{"formula": "ordered Sr0.2Ca0.8S", "sg": "R-3m", "xc": "DFT-PBEsol", "calculated density [g/cc]": 2.917, "⟨dNN⟩ [Å]": 2.843, "a [Å]": 4.035, "c lattice constant [Å]": 49.45, "average distance from the Ca site to its 6 nearest neighbors [Å]": 2.833}